Computed values

Task: estimate the r²SCAN result for HfGaSn (space group Cmcm, No. 63).
Answer: DOS at the Fermi level 0.44 per eV per atom

Q: What does r²SCAN give for Ag6Zn2Al (space group C2/c, No. 15)?
A: The n(Ag 4d) per atom summed over filled states is 9.8, the mean energy of the filled silver 4d states measured from the Fermi level is -5.32 eV, the n(Zn 3d) per atom summed over filled states is 10, the mean energy of the filled zinc 3d states measured from the Fermi level is -7.79 eV, the n(Al 3p) per atom summed over filled states is 2.7 and the mean energy of the filled aluminum 3p states measured from the Fermi level is -3.63 eV.